DFT results

Compound	Symmetry	Functional	Atomic volume [Å3/atom]
Rb4HfS4	I-42m	SevenNet-0+D3(BJ) (machine-learned potential)	42.9